DFT results

BaCr2(P2O7)2 (space group P-1), (010) surface, ending in half a plane of Ba over O, from the bulk band edges by HSE06 hybrid DFT → ionization potential 7.32 eV
Nb2InO6(10-1) surface (space group #12), top layer O, then O and NbO by r2SCAN meta-GGA → isotropic part of the surface stress tensor (positive for tension) 0.9 N/m
ordered CdSnSb1.5As0.5(100) surface (space group #5), top layer half a layer of Sb, then CdSn by r²SCAN+rVV10 → isotropic part of the surface stress tensor (positive for tension) 0.9 N/m
beta-RbMnCl3·2H2O(021) surface, top layer ClH, then RbMnClH2O2, from the bulk band edges by HSE06 hybrid DFT → ionization potential 6.85 eV
sinoite (disilicon dinitride oxide), F incorporated on the O sublattice adjacent to B incorporated on the Si sublattice (F_O–B_Si) by r2SCAN meta-GGA (remark: B_Si–F_O(-2) is lower with its parts further apart; the host may rearrange around B_Si–F_O(-2)) → transition level (0/2−) above Ev 5.36 eV
Ag2AlBO4 (space group I-4), (100) surface, ending in O over O by r2SCAN meta-GGA → displacement of surface oxygen atoms away from the middle of the slab -0.22 Å
CoCaP2O7(001) surface (space group #2), top layer O, then O and CaP by r²SCAN+U → displacement of surface oxygen atoms away from the middle of the slab -0.38 Å
NbAlSr4O8 (space group #14), vacancy on the O sublattice (V_O), Wyckoff 4e, x = 0.05, y = 0.71, z = 0.87 by r²SCAN with HSE06 band edges (remark: further charges may be stable) → no. of unpaired e⁻ (charge +2) 0.00, no. of unpaired e⁻ (charge +1) 1, no. of unpaired e⁻ (charge 0) 0.00